{"formula": "TaNbIr6", "sg": "P-3m1", "case": "2 + 2 superlattice", "xc": "PBEsol", "E_f [eV/atom]": -0.7}
{"formula": "RbK2Cu3P2", "sg": "R-3m", "xc": "PET-OMat-S+D3(BJ) (machine-learned potential)", "E_f [eV/atom]": -0.3}
{"formula": "TiNiSi-type MnNiSi", "xc": "PET-OMat-S (machine-learned potential)", "E_f [eV/atom]": -0.5}
{"formula": "NiPtAl4", "sg": "P4/mmm", "case": "(1+1) SL", "xc": "r²SCAN", "E_f [eV/atom]": -0.7}